Simulation summary

bare W(110), reaction HfCp2Me2 → Hf(C5H5)2Me* + Me* (HfCp2Me2 = bis(cyclopentadienyl)dimethylhafnium) at a full inhibitor layer of bis(dimethylamino)dimethylsilane (bound by SiMe2(NMe2)2 → SiC4H12N* + C2H6N*; 1.3 per nm²), 1.48 nm² cell / r2SCAN+rVV10 (remark: an unconfirmed saddle; the inhibitors move aside, over an unknown barrier) / Hf–C distance of the forming or breaking bond in the activated complex 2.97 Å / C–W distance of the forming or breaking bond in the activated complex 2.67 Å